Formula, Space group, Case, Functional, Remark, Result
K2SrNi2S4 (potassium strontium nickel sulfide), C2/m, -, HSE06, -, highest spin moment of any atom 1.514 Bohr magnetons
Sc2In2C (scandium indium carbide), R-3m, -, MACE-MPA-0 (machine-learned potential), doubtful: the cell is unstable against strain in DFT, elastic tensor component C11 125.7 GPa; elastic tensor component C12 46.52 GPa; elastic tensor component C13 29.39 GPa; elastic tensor component C33 172.4 GPa; elastic tensor component C44 -11.61 GPa
Sr2CrO2Cl2, I4/mmm, with the lattice vectors of Sr2CoO2Cl2, SevenNet-l3i5 (machine-learned potential), without LO-TO splitting, maximum zone-center phonon frequency (no LO-TO splitting) 623 cm-1
Mg2GeO4, I-42m, -, RPA@r²SCAN, -, formation energy per atom -2.52 eV per atom
rocksalt silver monochloride, Fm-3m, -, LDA, -, harmonic average of the effective mass of holes over crystal directions 0.579 m₀
titanium orthosilicate, F-43m, (001) in-plane biaxial strain of +3%, PBEsol, -, volume 20.9 Å³ per atom
LaTi2Ir3 intermetallic, P4/mmm, -, PBEsol, -, volume 16.7 Å³ per atom
Al3PAs2, P63mc, under uniaxial strain of -2% in the [1-100] direction, PET-OMAD-S+D3(BJ) (machine-learned potential), -, average lattice thermal conductivity at 300 K 33.30 W/(m K); κL perpendicular to c at 300 K 36.44 W/(m K); lattice thermal conductivity parallel to c (300 K) 27.03 W/(m K); directionally averaged lattice thermal conductivity at 300 K without isotope scattering 33.30 W/(m K)
ordered Mg0.8Zn0.2O, I4/mmm, (001) in-plane biaxial strain of +1.2%, HSE06+BSE, -, n at 589 nm including e–h interaction 1.905
CaNiSe2 (calcium nickel selenide), Cmcm, -, HSEsol, doubtful, calculated E_gap 0.23 eV
barium aluminum sulfide, I422, -, PET-OMat-S (machine-learned potential), -, elastic tensor component C44 17.36 GPa; Poisson's ratio (Voigt–Reuss–Hill average) 0.263; longitudinal wave velocity of the polycrystalline aggregate 4.399 km s⁻¹; polycrystalline transverse sound velocity 2.494 km s⁻¹; θD from elastic constants 277.2 K
CsRbCaCl4 (cesium rubidium calcium chloride), I4mm, "+2.4% equibiaxial strain in (001), other strain components zero", PBEsol, -, calculated Eg (direct) 4.978 eV